We ran rVV10 on Sc2GeSb2Te7 in P-3m1 (+1% biaxial strain in the (0001) plane) and found that its cell volume per atom is 32.3 A^3/atom.